First-principles data

DFT-r2SCAN predicts that MgTiPt₂(211) (space group Pmmn) has a vacuum work function of 4.3 eV.

DFT-r2SCAN predicts that La₁₃Nd₆O₂₈ (space group R3m) has a formation energy per atom of -3.6 eV atom⁻¹.

learned potential, on a structure that it relaxed and DFT didn't predicts that the (001) surface of Ba2Sr2La12Ni16Sn29Sb3 (space group Cmm2) (slab: large) has a H adsorption energy from a machine-learned potential (geometry optimized with that potential, not DFT) of -0.94 eV, an adsorption energy of CO predicted by a machine-learned interatomic potential on its own optimized structure, with no DFT optimization of -2.03 eV and an E_ads(H) − E_ads(CO) (ML potential energies and geometry, not DFT-relaxed) of 1.09 eV.

DFT-HSE06 gives BiSbO4 (space group Pnna) a calculated minimum direct band gap of 4.28 eV, a calculated band-gap energy (incl. SOC) of 3.99 eV, a ρ of 8.14 g/cm^3 and a signed distance to the hull of all other phases (positive above) of -68 meV per atom.

r²SCAN+rVV10, against HSE06's band edges gives a H interstitial (Hᵢ) in Se₆S (space group C2) (remark: relaxed again to a volume 9% smaller than its try's) an EC − ED of 1.34 eV, an EA − EV of 0.99 eV, a deepest defect level measured from the nearest band edge of 0.72 eV and a formation energy of interstitial H⁺ with the Fermi level at the valence band maximum of 0.95 eV.

DFT-r2SCAN predicts that CaGd2O4 (space group Fd-3m) has a V/N of 16 Å³ per atom.

DFT-r2SCAN gives CoPtP (space group P4/nmm) a shear modulus G of 56 GPa and a Young's modulus E of 155 GPa.

DFT-r2SCAN gives ordered K₂Se₀.₅S₀.₅(101) (space group P4/mmm) an IE (semilocal DFT) of 3.44 eV and an electron affinity Eea calculated with a semilocal XC functional of 0.84 eV.

r²SCAN+rVV10 gives CsZr₅N₆ (space group P-3m1) a V/N of 14 Å³ per atom.

r²SCAN+rVV10 predicts that Cs₄Hf₅O₁₂ (space group P-3m1) has a shear modulus G of 42 GPa and a Young's modulus E of 109 GPa.

DFT-r2SCAN gives LuGe (space group P-62m) a V/N of 23 Å³ per atom.

G0W0 with spin-orbit coupling predicts that LiMg₂AlTe₄ (space group I-42m) has a calculated band gap of 3.9 eV.